Formula & Space group & Case & Method & Result \\
\hline
IrPt & Pm$\bar{3}$m & - & DFT-r2SCAN & electronic density of states near the Fermi level (within about 0.2 eV) 1.450 states/eV per atom; average v$_{F}$ 3.812 10⁵ m/s; ΔE relative to Cmmm 201.5 meV/atom \\
AlScO$_{3}$ & P3m1 & - & GW (G₀W₀@PBE) & theoretical energy band gap 5.4 eV \\
LiCoV$_{3}$O$_{8}$ & C2/m & - & PBE+U & unit-cell edge length a 10.28 angstrom; unit-cell parameter b 5.908 angstrom; c 5.986 angstrom; cell angle beta (conventional cell) 122.1 degrees \\
Al6PAs3Sb2 & P3m1 & +1.6% biaxial strain in the (10-10) plane, other dimensions held & DFT-PBE & theoretical energy band gap 0.2 eV \\